crystal & space group & theory & remark & ΔE_f [eV/atom] & observed \\
\hline
AlLi₃ & I4/mmm & revTPSS & doubtful: it includes the strain energy of another functional's geometry & -0.07 & - \\
ordered MoSe₀.₂₅Te₁.₇₅ & P3m1 & rev-vdW-DF2 & - & -0.30 & - \\
ordered Mg₀.₇₅Zn₀.₂₅Se & Cm & AM05 & doubtful: it includes the strain energy of another functional's geometry & -1.04 & - \\
PbTe₃S & Cm & rev-vdW-DF2 & - & -0.09 & - \\
rock-salt cadmium monoxide & - & PBE & - & -1.02 & formation enthalpy = -61.7 kcal/mol (monteponite, 298 K) \\
Ru₂Pb₂O₅ & P4/mmm & MACE-MPA-0 (machine-learned potential) & - & -0.91 & - \\
TiHfScCuO₆ & R3 & PBE & - & -2.83 & - \\
BiTi₂LaO₆ & R32 & SevenNet-l3i5 (machine-learned potential) & - & -2.63 & - \\
AlTaN & P4/nmm & r2SCAN+rVV10 & doubtful: it includes the strain energy of another functional's geometry & -0.72 & - \\
InB3N2P2 & P3m1 & LDA & doubtful: it includes the strain energy of another functional's geometry & 0.39 & - \\
MoWO5 & Amm2 & PBE+rVV10L & doubtful: it includes the strain energy of another functional's geometry & -2.05 & - \\
TiGaO₃ & Pm-3m & r2SCAN & - & -2.04 & - \\